Formula	Symmetry	System	experimental value	Theory	Remark	Energy of formation [eV per atom]
GeSi11	P31m, #157	-	-	revTPSS	doubtful: it includes the strain energy of another functional's geometry	0.0
Li2AlBSe4	I-4	-	-	OFR2	-	-0.9
Co5MoSi4	P4/mmm, #123	-	-	rev-vdW-DF2	doubtful: it includes the strain energy of another functional's geometry	-0.4
Hg3Zn4Se3Te4	R3m, #160	-	-	SevenNet-0 (machine-learned potential)	-	-0.4
β-uranous-uranic oxide	-	-	U3O8 (Amm2): formation enthalpy -3535 kJ/mol (298 K)	DFT (r2SCAN)	-	-3.4
MoW2Al6	C222	-	-	hybrid DFT (HSE06)	doubtful: it includes the strain energy of another functional's geometry	-0.1
K3SiH7	P4/mbm, #127	-	-	SevenNet-l3i5 (machine-learned potential)	-	-0.1
cesium metaniobate (CsNbO3)	P4mm, #99	-	-	DFT-PBEsol	-	-2.6
PdIrGe2Si2	R-3m, #166	-	-	DFT (LDA)	doubtful: it includes the strain energy of another functional's geometry	-0.3
InWTiC	P63mc, #186	-	-	hybrid DFT (HSE06)	-	-0.4
Ga2CuTe4	I-42m, #121	started as I-42m	-	hybrid DFT (HSE06)	-	-0.3
Mo5NbTi	Fmm2, #42	-	-	MACE-MPA-0 (machine-learned potential)	-	0.0
PdScAs2	P4/nmm, #129	-	-	hybrid DFT (HSE06)	-	-0.9
C20H13Br2Sb	P-1, #2	-	-	r2SCAN+D4	doubtful: it includes the strain energy of another functional's geometry	0.0
Ga4Al4N5As3	P3m1	-	-	PET-OMat-S (machine-learned potential)	-	-0.5
InAu2Sb2	P63/mmc, #194	-	-	DFT (r2SCAN)	-	0.0